{"compound": "pristine Ru(0001)", "system": "bis(cyclopentadienyl)nickel adsorbed on a full inhibitor layer of aniline (bound by aniline → C6H6N* + ½ H2; 1.9 per nm²), less one molecule per cell,, A = 1.57 nm² per cell", "method": "transition-state theory on optB88-vdW//r2SCAN+rVV10", "remark": "not checked against measurements; with estimated vibrations", "k_B T² d ln k_des/dT for molecular desorption at 250 °C [eV]": 3.14, "log10 of the molecular desorption rate constant in s⁻¹ at 150 °C": -17.9, "log10 of the molecular desorption rate constant in s⁻¹ at 250 °C": -10.7, "log10 of the molecular desorption rate constant in s⁻¹ at 350 °C": -5.9}
{"compound": "amorphous HfO2 with 6.7 OH per nm²", "system": "(dimethylamino)dimethyl(octyl)silane adsorbed, 2.39 nm² cell", "method": "transition-state theory on rev-vdW-DF2//r2SCAN+rVV10", "remark": "not checked against measurements; includes a rearrangement of the surface; one patch of a glass that a learned potential made", "k_B T² d ln k_des/dT for molecular desorption at 250 °C [eV]": 1.48, "log10 of the molecular desorption rate constant in s⁻¹ at 150 °C": 2.6, "log10 of the molecular desorption rate constant in s⁻¹ at 250 °C": 6.0, "log10 of the molecular desorption rate constant in s⁻¹ at 350 °C": 8.3, "log10 of the molecular desorption rate constant in s⁻¹ at 450 °C": 9.9}
{"compound": "bare TiN(100)", "system": "bis(acetylacetonato)dicarbonylruthenium adsorbed, 1.78 nm² cell", "method": "transition-state theory on rev-vdW-DF2//r2SCAN+rVV10", "remark": "not checked against measurements; the adsorbed molecule has a nearly broken bond", "k_B T² d ln k_des/dT for molecular desorption at 250 °C [eV]": 2.97, "log10 of the molecular desorption rate constant in s⁻¹ at 150 °C": -15.5, "log10 of the molecular desorption rate constant in s⁻¹ at 250 °C": -8.8, "log10 of the molecular desorption rate constant in s⁻¹ at 350 °C": -4.2, "log10 of the molecular desorption rate constant in s⁻¹ at 450 °C": -0.9}
{"compound": "0.50 ML O/W(110) in the (2×1) phase (3-fold hollow sites)", "system": "bis(ethylcyclopentadienyl)ruthenium adsorbed on a full inhibitor layer of butanethiol (bound by BuSH → C4H9S* + ½ H2; 5.3 per nm²), less one molecule per cell,, A = 1.70 nm² per cell", "method": "transition-state theory on optB88-vdW//r2SCAN+rVV10", "remark": "not checked against measurements; the reference layer relaxed to a lower form; with estimated vibrations", "k_B T² d ln k_des/dT for molecular desorption at 250 °C [eV]": 0.81, "log10 of the molecular desorption rate constant in s⁻¹ at 150 °C": 8.6, "log10 of the molecular desorption rate constant in s⁻¹ at 250 °C": 10.4, "log10 of the molecular desorption rate constant in s⁻¹ at 350 °C": 11.7}